Calculated properties

- Au2Rh6Ti (Immm): PBEsol atomic volume 14.5 Å3/atom